DFT results

Within PBEsol at r2SCAN's lattice, the (Al_Si–Al_Si) defect complex in α-quartz SiO2 [P3_221] (charge state -1, C1 symmetry) is found to have an average distance between the defect Al atom and 3 neighboring O atoms of 1.730 Å.